Calculated properties

We ran HSE06@PBE on α-NaS [P-62m] (+2% biaxial strain in the (0001) plane) and found that its theoretical band gap is 1.94 eV. When LiMoN2 [R3m] (-1% biaxial strain in the (10-10) plane) is calculated with PBE, the density of states within about 0.2 eV of the Fermi level is 0.625 states/eV per atom, the mean Fermi velocity is 3.003 10⁵ m/s, the energy relative to the unstrained cell is 2.056 meV/atom and the mean in-plane stress, positive in tension is -3.367 GPa. When Zr3HfO8 [P-4m2] is calculated with GW (G0W0@PBE), the theoretical band gap is 5.69 eV. We ran SevenNet-l3i5 (machine-learned potential) on Fe2Ag4GaSi [R-3m] and found that its volume is 16.3 Å³ per atom. When NbRu [P-6m2] (at the lattice parameters of MoRu) is calculated with r2SCAN (remark: doubtful), the lowest optical phonon at the zone centre (negative if imaginary) is 69.74 cm⁻¹. When ordered AlP₀.₅Sb₀.₅ [R3m] (-0.8% isotropic strain within the (0001) plane) is calculated with PBEsol, the lattice constant a is 4.074 Å, the lattice constant c is 20.33 Å, the density is 3.525 g/cm³, the mean distance to the nearest neighbour is 2.443 Å, the shortest distance from P to its first shell of neighbours is 2.371 Å and the longest distance from P to its first shell of neighbours is 2.450 Å. When N₆Nb₄VZr [P3m1] (at 8 GPa) is calculated with PBEsol, the lattice constant a is 3.064 Å, the lattice constant c is 14.93 Å, the density is 8.181 g/cm³, the mean distance to the nearest neighbour is 2.147 Å, the shortest distance from Nb to its first shell of neighbours is 2.164 Å and the longest distance from Nb to its first shell of neighbours is 2.183 Å. When Cs2Pb2H3Br3 [Pmm2] is calculated with HSE06@PBE, the theoretical smallest direct gap is 1.660 eV. We ran PBE on AuInMn₂ [P4/mmm] (-2% isotropic strain within the (110) plane) and found that its density of states within about 0.4 eV of the Fermi level is 0.590 states/eV per atom, its largest spin moment on one atom is 3.598 μB, its energy relative to the unstrained cell is 8.977 meV/atom and its mean in-plane stress, positive in tension is -4.316 GPa. We ran PBE on Ba₃HfO₉Sn₂ [Pmmm] (at the lattice parameters of Ba₃HfTi₂O₉) (remark: doubtful) and found that its hole mass (harmonic mean over directions) is 1.222 m_e. When ordered SnS₁.₂₅Se₀.₇₅ [Cm] (+1.6% [100] uniaxial strain) is calculated with PBEsol, the volume is 24.6 Å³ per atom. When Ti2N2O [Cmc21] (+3.6% shear strain between [100] and [001]) is calculated with PBE (remark: doubtful), the hole mass (harmonic mean over directions) is 1.847 m_e. We ran revTPSS on CGe₇ [P3m1] (remark: doubtful: it includes the strain energy of another functional's geometry) and found that its energy of formation is 0.33 eV per atom. When GaLiO₂ [Cmmm] is calculated with PBE (remark: without LO-TO splitting), the top optical phonon is 627 cm⁻¹. When ordered AlP₀.₅As₀.₅ [Cm] is calculated with PET-OMat-S (machine-learned potential), the bulk modulus is 74 GPa. When T2-Al₂C₂Mg [P-3m1] is calculated with r2SCAN (remark: doubtful: it includes the strain energy of another functional's geometry), the energy of formation is -0.25 eV per atom.